DFT results

[DFT (LDA)] ordered W0.5Mo0.5Se0.5S0.5Te in P3m1, -1.6% uniaxial strain along [11-20] (remark: doubtful): m_e* = 0.53 m0
[DFT-PBEsol] Sr2HfPbO6 in P4/mmm: m_e* = 0.29 m0
[r2SCAN+D3(BJ)] ordered Ga0.5Al0.5P0.5Sb0.5 in Pmm2: m_e* = 0.17 m0
[optB88-vdW] ordered In0.4Ga0.2Al0.4P in Cm, +0.75% biaxial strain in the (100) plane (remark: doubtful): m_e* = 0.42 m0
[DFT (LDA)] Al6PAs5 in P3m1: m_e* = 0.31 m0
[DFT-PBE] Ba3ZrHf2O9 in Cmmm: m_e* = 0.51 m0
[r2SCAN+D3(BJ)] ordered Mg0.25Cd0.25Zn0.5O in Amm2: m_e* = 0.23 m0
[optB88-vdW] TiGe2O6 in C2, -1.5% uniaxial strain along [001]: m_e* = 1.34 m0
[DFT-PBE] ordered CaZr0.5Ti0.5O3 in P4/mmm (remark: doubtful): m_e* = 0.67 m0
[DFT-PBEsol] ordered Mg0.5Zn0.5SiO3 in C2/c: m_e* = 0.48 m0
[DFT-PBE] potassium metaarsenite in R-3m: m_e* = 0.37 m0
[DFT-PBE] Zn4InScO7 in P6_3/mmc, on the lattice of Zn4InGaO7: m_e* = 0.22 m0
[rev-vdW-DF2] orthorhombic SiSe2 in Ibam, -0.5% biaxial strain in the (100) plane: m_e* = 0.57 m0
[DFT-r2SCAN] LiLaTi2O6 in I-42m, at 3 GPa (remark: doubtful): m_e* = 0.78 m0
[DFT (LDA)] ordered Sn0.5Si0.5O2 in C2/m, +1% biaxial strain in the (100) plane: m_e* = 0.54 m0
[rVV10] 2H-tungsten(IV) selenide, -2% biaxial strain in the (0001) plane: m_e* = 0.45 m0